Calculated properties

Compound	Space group	System	observed	Method	Remark	Calculated electronic band gap [eV]
TaW	Cmme	-	-	AM05	-	0.00
ordered AcLuTe2.5S0.5	Cm	-	-	r2SCANh	-	0.88
pseudowollastonite-type SrSiO3	-	-	-	r2SCAN50	-	9.65
TaNb3Au	Cmmm	-	-	DFT-r2SCAN	-	0.00
Ac2O3	P-3m1	-	-	SOGGA11	-	4.21
GaO	Immm	at 4 GPa	-	DFT-r2SCAN	-	2.62
Ba2MgCu	R3m	-	-	SG4	-	0.00
rock-salt ZnS	Fm-3m	-	ZnS (phase not stated): band gap 3.54 eV (300 K, direct)	DFT-r2SCAN	doubtful: the gap is so narrow that the bands may be crossed or inverted	0.12
LaAg2Al2	I4/mmm	+1.5% biaxial strain in the (110) plane, other dimensions held	-	DFT-HSE06	-	0.00
ZrSi3C4	Amm2	-	-	LC-ωPBE	-	6.59
Al2ZrO5	Cmcm	-	-	GW (G0W0@r2SCAN)	-	7.16
ordered SnS0.5Se0.5Te	P3m1	(0001)-plane biaxial strain: -2%	-	r2SCAN+rVV10	-	0.00
Mg2La2Pd	I4/mmm	+3% biaxial strain parallel to (001), zero out-of-plane strain	-	DFT-HSE06	-	0.00
SrCu2GaSn	Imm2	on the lattice of SrAg2GaSn	-	optB88-vdW	-	0.00
Zn3Se2Te	Imm2	(001)-plane biaxial strain: +3%	-	LC-ωPBE	-	6.43
Cs2HgPo2	C2/m	ε_[001] = +1.5%, uniaxial	-	PBEsol+SOC	-	0.49